Calculated properties

Calculations on SnTe2 (space group Pa-3) (+1.5% biaxial strain in the (111) plane) with r2SCAN (remark: doubtful) yield a density of states within about 0.4 eV of the Fermi level of 0.499 states/eV per atom.

Calculations on orthorhombic Co4GeSi (space group Pmn2_1) with PBEsol yield a density of states within about 0.4 eV of the Fermi level of 1.071 states/eV per atom, a spin polarisation near the Fermi level of -7.26 %, a shear modulus (Hill average) of 106.0 GPa, a Young's modulus (Hill average) of 276.3 GPa, a largest spin moment on one atom of 0.362 μB and a Poisson's ratio (Hill average) of 0.303.

With HSE06, we obtain for tetragonal Au2Ga3Zn (space group P4_2/mcm) a density of states within about 0.4 eV of the Fermi level of 0.319 states/eV per atom.

Calculations on monoclinic Co3Fe3Hf4Mn2 (space group C2/m) with PBEsol yield a density of states within about 0.4 eV of the Fermi level of 1.192 states/eV per atom, a spin polarisation near the Fermi level of -4.85 %, a shear modulus (Hill average) of 77.43 GPa, a Young's modulus (Hill average) of 201.7 GPa, a largest spin moment on one atom of 1.658 μB and an energy relative to the P-1 order of -0.517 meV/atom.